r2SCAN run on Ru4 Sc1 Sn6(001) surface [I-42m, No. 121], 9.8 Å thick finished: D(E) averaged from about 0.2 eV below to about 0.2 eV above EF = 0.633 states/eV per atom
r2SCAN+D3(BJ) run on Cl2 Se2 Zr1 [C2/m, No. 12] finished: me* = 0.47 m0
PBEsol run on Pb4 S5 Sn1(11-20) surface [R-3m, No. 166], 8.3 Å thick finished: calculated direct gap Eg,dir = 1.069 eV
r2SCAN run on Ag3 Al2 Ba3 Cd1 Ge6 [F222, No. 22] finished: ρ = 6.429 g/cm3, mean nearest-neighbor separation = 2.806 angstrom, a-axis length = 6.453 angstrom, b-axis length = 11.01 angstrom, c-axis length = 19.45 angstrom, mean Al–neighbor distance (4 nearest neighbors) = 2.665 angstrom
r2SCAN run on C1 Ge2 Si3 [C222_1, No. 20], B_C, substituted fraction x = 1/4 finished: a-axis length = 5.178 angstrom, b-axis length = 15.35 angstrom, c-axis length = 5.157 angstrom, average distance from the dopant site to its 4 nearest neighbors = 2.026 angstrom, change in cell volume per atom = 1.740 %
AM05 run on Fe3 Ni2 Pt4(100) surface [C2/m, No. 12], 7.8 Å thick finished: work function φ = 4.3 eV
EAM (force field) run on Ag1 Au1 Pd16 [C2/m, No. 12] finished: transverse sound velocity vt of the polycrystalline aggregate = 1.917 km/s, Debye temperature derived from elastic moduli = 261.9 K
LDA run on yttrium hypocarbide (Y2C), (10-11) surface slab, ca. 9 Å thick finished: D(E) averaged from about 0.2 eV below to about 0.2 eV above EF = 1.045 states/eV per atom
HSE06 run on F1 H2 O1 Rb1 [Pnma, No. 62], Se_F, substituted fraction x = 1/8 finished: calculated largest energy gap near the Fermi level = 2.987 eV, calculated HOMO-LUMO gap = 1.798 eV, total magnetic moment per cell = 1 μ_B, maximum local spin moment = 0.469 μ_B
r2SCAN run on VNi2Zn [P4/mmm], neutral C interstitial, 32-atom cell, from the pure elements finished: formation enthalpy = 0.0 eV
LDA run on CsUAuSe3 [Cmcm], (110) surface, 8.0 Å film finished: net magnetic moment μ = 0.3 μB/atom
EV93 run on Br6 Cs2 Mn1 [Fm-3m, No. 225] finished: net magnetic moment μ = 0.3 μB/atom
r2SCAN run on Cs2Rb2Ag2PAs [Pm] finished: calculated electronic band gap = 1.3 eV
GAM run on Al3 Hf2 Ir1 [P6_3/mmc, No. 194] finished: D(E) averaged from about 0.4 eV below to about 0.4 eV above EF = 0.802 states/eV per atom
PBEsol run on uranium oxide telluride (UOTe) [P4/nmm, No. 129], neutral V_O, 24-atom simulation cell finished: average outward breathing displacement of the defect's nearest neighbours = 0.074 angstrom, largest displacement of a host atom = 0.074 angstrom
PBEsol run on Ca3 Ga2 Ge2(100) surface [Immm, No. 71], 10.1 Å thick finished: work function φ = 3.8 eV
PBEsol run on vanadium(IV) oxide (VO2) [Cmcm, No. 63] finished: D(E) averaged from about 0.4 eV below to about 0.4 eV above EF = 0.432 states/eV per atom, spin polarization near EF = 84.64 %, maximum local spin moment = 1.348 μ_B
PET-OMat-S (machine-learned potential) run on Pt7SnSb2 [I4/mmm] finished: bulk elastic modulus = 162 GPa
BEEF-vdW run on As3 La8 P1 Se4 [R-3m, No. 166], Y_La (next to 2 As, 1 P and 3 Se), substituted fraction x = 1/16 finished: D(E) averaged from about 0.4 eV below to about 0.4 eV above EF = 0.510 states/eV per atom
optPBE-vdW run on In3 N5 Sc2(11-20) surface [R3m, No. 160], 3.5 Å thick finished: ionization potential (IP) = 4.6 eV
r2SCAN run on Co2 Mo1 Si3(11-20) surface [R3m, No. 160], 5.7 Å thick (remark: doubtful) finished: work function φ = 4.6 eV
PBEsol run on Co1 Fe6 Ni1 [R-3m, No. 166], neutral Co_Fe (next to 8 Fe), 32-atom simulation cell finished: D(E) averaged from about 0.4 eV below to about 0.4 eV above EF = 0.899 states/eV per atom, spin polarization near EF = -33.61 %, total magnetic moment per cell = 70.46 μ_B, maximum local spin moment = 2.696 μ_B
PET-MAD-S 1.6+D3(BJ) (machine-learned potential) run on Hg1 Mg1 Se2 [Pna2_1, No. 33] finished: formation energy = -0.8 eV/atom
MS-PBEl run on Mo3 Re1 S5 Se3 [Cm, No. 8], neutral V_S (site 1 of 5), 24-atom host supercell, chemical potentials taken from the elemental phases (remark: doubtful: it includes the strain energy of another functional's geometry) finished: formation enthalpy = 2.8 eV
GLLB-SC run on Se4 Sn1 Zr1 [Cmc2_1, No. 36] finished: hole effective mass (harmonic mean over directions) = 0.499 m0
r2SCAN run on C2 In1 Zn1 Zr4 [P-6m2, No. 187] finished: D(E) averaged from about 0.4 eV below to about 0.4 eV above EF = 0.520 states/eV per atom
r2SCAN+D3(BJ) run on Ga1 In1 S1 Se1 [P3m1, No. 156], free-standing 2D crystal, 4-layer stack finished: cleavage energy = 0.3 J/m²
HSE12s run on F6 Mo1 Zn1 [R-3, No. 148] finished: calculated electronic band gap = 2.8 eV
HSE06 run on silver tetraiodomercurate(II) (Ag2HgI4) [I-42m, No. 121], (101) facet, 22.6 Å thick finished: ionization potential (IP) = 6.6 eV
r2SCAN run on Sn1 Zr2, (100) surface slab, t ≈ 8 Å, outermost Sn atoms replaced with Ge finished: calculated electronic band gap = 0.0 eV
r2SCAN+SOC run on Al1 Pd5 Zn4(101) surface [P4/mmm, No. 123], 9.0 Å thick finished: D(E) averaged from about 0.2 eV below to about 0.2 eV above EF = 0.406 states/eV per atom
HSE06 run on kotulskite (PdTe) [P63/mmc], (10-10) surface, 7.2 Å film finished: calculated electronic band gap = 0.0 eV [experiment: bulk PdTe (NiAs type, P63/mmc): band gap 0 eV (a metal, no gap)]